formula, symmetry, functional, result
PbBiO2At, "I4mm, no. 107", r²SCAN, computed minimum vertical gap between the valence and conduction bands 2.00 eV; computed band gap with SOC 0.71 eV; computed spin-orbit-corrected direct band-gap energy 0.77 eV
Na2TiSe3, "C2/m, no. 12", HSE06, computed minimum vertical gap between the valence and conduction bands 1.80 eV; computed band gap with SOC 1.50 eV
RbScCr2O8, "C2/m, no. 12", HSE06, computed minimum vertical gap between the valence and conduction bands 3.83 eV; computed band gap with SOC 3.79 eV
Rb2LiInBi2, Ibam, r2SCAN+rVV10, computed minimum vertical gap between the valence and conduction bands 0.58 eV; computed band gap with SOC 0.00 eV
PTO (PbTiO3), "C2/m, no. 12", HSE06, computed minimum vertical gap between the valence and conduction bands 3.75 eV; computed band gap with SOC 3.24 eV; computed spin-orbit-corrected direct band-gap energy 3.56 eV
Ba2MgBi2, Cmc21, HSE06, computed minimum vertical gap between the valence and conduction bands 0.95 eV; computed band gap with SOC 0.46 eV; computed spin-orbit-corrected direct band-gap energy 0.46 eV
InTa3O9, "Pnma, no. 62", HSE06, computed minimum vertical gap between the valence and conduction bands 4.05 eV; computed band gap with SOC 3.82 eV; computed spin-orbit-corrected direct band-gap energy 4.02 eV
SrNiSi2O6, "C2/c, no. 15", HSE06, computed minimum vertical gap between the valence and conduction bands 5.83 eV
Li2PbGeBr6, "R3, no. 146", HSE06, computed minimum vertical gap between the valence and conduction bands 3.79 eV; computed band gap with SOC 3.08 eV; computed spin-orbit-corrected direct band-gap energy 3.11 eV
C22H18CoN2O10, "P-1, no. 2", r2SCAN+rVV10, computed minimum vertical gap between the valence and conduction bands 1.47 eV
W2MoSe6, "P3m1, no. 156", HSE06, computed minimum vertical gap between the valence and conduction bands 1.65 eV; computed band gap with SOC 1.37 eV; computed spin-orbit-corrected direct band-gap energy 1.37 eV
KNa2UF6, R3, HSE06, computed minimum vertical gap between the valence and conduction bands 2.16 eV
WMo2Cl12, P-31m, r2SCAN+U+rVV10, computed minimum vertical gap between the valence and conduction bands 1.65 eV; computed band gap with SOC 1.57 eV
MnCr2SnO6, "R3, no. 146", HSE06, computed minimum vertical gap between the valence and conduction bands 3.37 eV; computed band gap with SOC 3.33 eV
CrPN3, Amm2, HSE06, computed minimum vertical gap between the valence and conduction bands 0.77 eV
Ba14Sn3As12, "R3, no. 146", HSE06, computed minimum vertical gap between the valence and conduction bands 1.56 eV; computed band gap with SOC 1.49 eV; computed spin-orbit-corrected direct band-gap energy 1.53 eV